DFT results

Calculations on the reaction O-InMe2* + NH3 → O-InMe(NH2)* + CH4 (co-reactant's ligand exchange; following O-H* + InMe3 → O-InMe2* + CH4; the grafted In is bonded to one O and one OH of the surface) on α-cristobalite SiO2(101) with single silanols (one OH per surface Si) at 4.9 per nm² (1.63 nm² surface cell) with r²SCAN+rVV10 yield a ΔZPE‡ (transition state minus adsorbed state) of -0.10 eV, a difference in zero-point energy between the transition state and the separated reactants of -0.02 eV, a ZPE contribution to the adsorption energy of the precursor state before reaction of 0.09 eV and a zero-point energy correction to the reaction energy from the separated reactants to the separated products of -0.01 eV. With r²SCAN+rVV10, we obtain for the reaction Si3H8(g) + H* → SiH3* + Si2H6(g) (exchange with a surface group; the molecule's Si atom gives one of its own H atoms to the leaving group, and takes the surface's) at a surface Si atom on Si(001)-(2×1):H at an in-plane strain of −3.0% (2.22 nm² surface cell) a ΔZPE‡ (transition state minus adsorbed state) of -0.07 eV, a difference in zero-point energy between the transition state and the separated reactants of -0.03 eV, a ZPE contribution to the adsorption energy of the precursor state before reaction of 0.04 eV and a zero-point energy correction to the reaction energy from the separated reactants to the separated products of 0.00 eV. With r²SCAN+rVV10, we obtain for the reaction SiH4(g) + Cl* → H* + SiH3Cl(g) (exchange with a surface group; the two bonds swap partners) at a surface Ge atom next to Ge on Cl-passivated Si(001)-(2×1) (2.36 nm² surface cell) (remark: other bonds change too; the saddle covers only a later part of the step) a ΔZPE‡ (transition state minus adsorbed state) of 0.00 eV and a difference in zero-point energy between the transition state and the separated reactants of 0.03 eV.